Calculations on C4H18N2O9P2 (P-1) with r2SCAN+rVV10 yield a d_NN(H–O) of 0.98 angstrom, a d_NN(H–N) of 1.03 angstrom, a d_NN(C–H) of 1.09 angstrom and a d_NN(P–O) of 1.49 angstrom.
With r2SCAN+rVV10, we obtain for ScGaTe3 (Pnma) an electron effective mass m* of 0.67 mₑ.
With r2SCAN meta-GGA, we obtain for La12Ni6Al (Im-3) an average atomic basin volume of lanthanum from Bader analysis of 28.6 Å³, an average atomic basin volume of nickel from Bader analysis of 22.7 Å³ and an average atomic basin volume of aluminum from Bader analysis of 42.5 Å³.
Calculations on Co6Zn5Ge (cobalt zinc germanide) (P2/m) with r2SCAN meta-GGA yield an average QTAIM charge of Co of -0.04 e, an average QTAIM charge of Zn of 0.10 e and an average QTAIM charge of Ge of -0.25 e.